Simulation summary

## NbW3Mo6 (Amm2)
r²SCAN results
remark: doubtful
enthalpy of mixing ΔH_mix from the I4/mmm end members W2Mo3 and Nb2Mo3: -9.548 meV atom⁻¹